With MS1, we obtain for CuHg2BSe4 (C2) a computed energy gap of 0.00 eV.
Calculations on a 2D slab of GaIn5Se5Te with r²SCAN (remark: doubtful) yield an electron affinity (EA) of 4.21 eV.
Calculations on β-selenium dioxide (Pmc2_1) with HISS yield a computed largest eigenvalue gap in the neighborhood of the Fermi level of 5.960 eV and a computed gap between the highest occupied and lowest unoccupied levels of 5.960 eV.
Calculations on the (010) face of ordered NiGe0.5Si0.5 (Pmc2_1) (11.3-Å-thick slab) with r²SCAN yield a work function of 4.37 eV.
Calculations on V_Pt[0] (5-fold site) in Ba2Pt3AgSn4 intermetallic (P-4m2) (cell size N_atoms = 30) with HISS yield an electronic density of states near the Fermi level (within about 0.4 eV) of 0.411 states/eV per atom.
With PBEsol, we obtain for LaAu2Ge2 (lanthanum gold germanide) (Fmmm) an electronic density of states near the Fermi level (within about 0.4 eV) of 0.284 states/eV per atom.
With PBEsol, we obtain for a neutral Sc-on-Ir antisite in Sc3Ir2Cu (P4/mmm) (24-atom cell, from the pure elements) a ΔEf of 2.83 eV.
With r²SCAN, we obtain for MnRhCoSi (manganese rhodium cobalt silicide) (F-43m) an electronic density of states near the Fermi level (within about 0.4 eV) of 0.246 states/eV per atom, a near-EF spin polarization of 87.15 % and a largest atomic spin magnetic moment of 3.538 μ_B.
With r2SCAN+SOC, we obtain for the (10-10) face of CHfNbSn (P6_3mc) (8.4-Å-thick slab) a computed energy gap of 0.00 eV.
Calculations on S_O (next to 2 Bi and 1 In) in InBiO4 (indium bismuth oxide) (Cmmm) (1/16 substitution) with B1WC yield a computed largest eigenvalue gap in the neighborhood of the Fermi level of 1.151 eV.
Calculations on the (10-10) surface of La4Au2Ag3 (P-3m1) (8.8 Å film) with BLYP yield a work function of 2.22 eV.
With PET-OMat-S (machine-learned potential), we obtain for La3NiAl5 intermetallic (P-62m) an elastic stiffness constant C44 of 58.01 GPa and a Poisson's ratio νH in the Hill approximation of 0.260.
Calculations on BaMgO8SSe (R3) with MACE-MPA-0 (machine-learned potential) yield a polycrystalline shear modulus in the Voigt-Reuss-Hill approximation of 28.43 GPa, an E_Hill of 70.90 GPa, a maximum phonon frequency at Γ (simulation cell) of 1052 1/cm, an enthalpy of mixing ΔH_mix from the R-3 end members BaMgS2O8 and BaMgSe2O8 of 4.634 meV per atom, a Poisson's ratio νH in the Hill approximation of 0.247 and a longitudinal sound speed in the polycrystalline material of 4.601 km s⁻¹.
Calculations on In substituting for Mg (4-fold site) in Mg9Si5 (P63/m) (1 in 18) with optPBE-vdW (remark: doubtful: it includes the strain energy of another functional's geometry) yield a substitution energy E_sub of 0.99 eV.
With GAM, we obtain for the (100) face of Ni7Al intermetallic (I4/mmm) (8.7-Å-thick slab) a net magnetization of 0.43 μ_B/atom.
Calculations on Sc2Co3Al intermetallic (P6_3/mmc) with r²SCAN yield a heat of formation of -0.33 eV atom⁻¹.
With HSE06, we obtain for AsCuNb6P (P-6) a heat of formation of -0.46 eV atom⁻¹.
With LDA, we obtain for a 2D slab of gamma-BrH4N (P4/nmm) (number of layers: 2) an effective mass of electrons of 0.41 m0.
Calculations on Nb_W (next to 8 W) in Ta4W5 intermetallic (I4/mmm) (1/15 substitution) with r²SCAN yield an electronic density of states near the Fermi level (within about 0.4 eV) of 0.725 states/eV per atom.
Calculations on the (0001) surface of Mg3BN3 (P63/m) (4.5 Å film) with PBEsol yield a γ_surf of 0.78 J/m2.
Calculations on a neutral N vacancy (site 1 of 4) in Y6ScGaN8 (P2/m) (32-atom cell, from the pure elements) with SevenNet-0 (machine-learned potential) yield a ΔEf of 3.05 eV.
Calculations on As2BGa2Sb (Imm2) with PET-MAD-S 1.6 (machine-learned potential) yield a K0 of 76 GPa.
With PBEsol, we obtain for the (100) face of FH4K5 (Immm) (3.9-Å-thick slab) an ionisation energy of 3.47 eV.
With LDA, we obtain for a sheet of SnZnSSe (P3m1) (1 layer) (remark: doubtful) an electron affinity (EA) of 4.15 eV.